DFT results

With HSE06, we obtain for Al3As4Ga in No. 215 a calculated band gap of 1.89 eV. Measurements on Ga0.25Al0.75As (alloy, F-43m) find a band gap of 2.0 eV (300 K, indirect, Schottky barrier photoresponse).
Calculations on Bi2K3S6Sc in No. 164 with r2SCAN+rVV10 yield an E_form of -1.30 eV atom⁻¹.
With HSE06, we obtain for InSSb in No. 62 a calculated min. direct gap of 1.64 eV.
Calculations on BaTb2S4 in Pnma with r2SCAN+rVV10 with independent particles and HSE06's gap yield a spread in the absorption edge across light polarizations of 0.32 eV, an ε∞ (IPA) of 5.54, a maximum theoretical power conversion efficiency (PCE) of a solar absorber layer 500 nm thick of 2.5 % and an absorption coefficient at 589 nm of 0.00 per μm.
With r²SCAN, we obtain for the (001) surface of Si2Te3 in Cm a surface energy σ of 0.02 J/m2.
With r²SCAN, we obtain for NaAl4W3Re4O27 in Pc a volume of 13.0 Å3/atom.
With r²SCAN, we obtain for AgGaSiS4 in I-4 a calculated band gap of 2.83 eV.
With r²SCAN, we obtain for BiSn2 in No. 166 a D_calc of 6.76 g/cc, a cohesive energy Ec of 2.90 eV atom⁻¹ and a DOS at the Fermi level of 0.08 per eV per atom.
With r²SCAN, we obtain for AlLa4O12Sc3 in No. 2 (remark: without LO-TO splitting) a highest phonon wavenumber at q = 0 (without LO–TO splitting) of 708 cm-1.
Calculations on Be5CdSe6 in No. 157 with HSE06 yield an E_form of -0.87 eV atom⁻¹.
Calculations on MgGa2Te2Se2 in C2 with r2SCAN+rVV10 yield a bulk modulus of 36 GPa.
With r2SCAN+U, we obtain for F3LiMn in No. 161 a G of 32 GPa and a Young's modulus of elasticity of 82 GPa.
With Boltzmann equation in r2SCAN+rVV10, we obtain for AlGaSb2 in No. 115 (temperature: 300) a direction-averaged lattice thermal conductivity κL at 300 K from dispersion-corrected r2SCAN of 41.7 W m⁻¹ K⁻¹, a lowest directional κL at 300 K (r2SCAN, phonon BTE) of 38.78 W m⁻¹ K⁻¹, a κL,max/κL,min at 300 K (r2SCAN, BTE) of 1.11, an average phonon linewidth-to-frequency ratio at 300 K from the Boltzmann transport equation with r2SCAN of 0.42 % and an off-diagonal fraction κOD/κL at 300 K (BTE, r2SCAN) of 0.08 %.
With r2SCAN+rVV10, we obtain for BCGaMgO6 in No. 146 a G of 81 GPa and a Young's modulus of elasticity of 206 GPa.
Calculations on Au2O4Zn in No. 141 with r²SCAN yield a D_calc of 8.77 g/cc, a formation energy with respect to competing phases of 91 meV/atom and a cohesive energy Ec of 3.33 eV atom⁻¹.
With Boltzmann equation in PET-OMat, on a structure that the potential relaxed and DFT didn't, we obtain for CuDyS2 in No. 62 (temperature: 300) a coherence (tunnelling) conductivity normalised to total κL at 300 K (BTE, MLIP force constants) of 15.00 %, a relative contribution of four-phonon processes to the scattering of heat-carrying modes at 300 K, from the Boltzmann transport equation with a machine-learned potential of 20.0 %, a phonon mean free path at 50% cumulative lattice thermal conductivity at 300 K (BTE, machine-learning potential) of 16.7 nm, a lattice thermal conductivity along the a axis at 300 K from the Boltzmann transport equation with a machine learning interatomic potential of 1.09 W m⁻¹ K⁻¹, a κph,b (300 K, MLIP + BTE) of 1.71 W m⁻¹ K⁻¹ and a phonon thermal conductivity along the c axis at 300 K from the BTE with an ML potential of 1.26 W m⁻¹ K⁻¹.